Calculated properties

HSE06 ΔSCF on r²SCAN+rVV10 geometries predicts that a surface Hf atom (bonded to 4 O and 2 F, and to O of the adsorbate; 1.1 Å below the adsorbate-free surface's top heavy atom) beside intact adsorbed CO2 on fluorinated monoclinic HfO2(001), with 7.6 bridging F per nm² (coverage 0.95 per nm²) (remark: its lab check passed, but had no case like this; one of several forms of this termination; the surface is metastable, as it has a lower form; its calibration, in a metal, may not carry over; less sure for a transition metal in a compound) has a Hf 4f7/2 binding energy (referenced to the vacuum level of the adsorbate-free surface, calibrated to one measured line) of 22.83 eV.